When the etch step (*O)SiF3 + Cl(g) → *O• + SiClF3(g) (Cl• breaking the last Si-O back bond, from the Si side; once the site has reacted with 1 HF) on α-quartz SiO$_2$(0001) at an F density of 9.7 per nm² (1.44 nm² cell) is calculated with transition-state theory on HSE06-D3(BJ)//r2SCAN+rVV10 (remark: this method missed its lab check on barriers; semilocal DFT tends to lower or remove radicals' barriers), the base-10 logarithm of the forward rate constant in s⁻¹ at 25 °C, with the adsorbed state as the initial state is -15.0 and the base-10 logarithm of the forward rate constant in s⁻¹ at 250 °C, with the adsorbed state as the initial state is -3.4.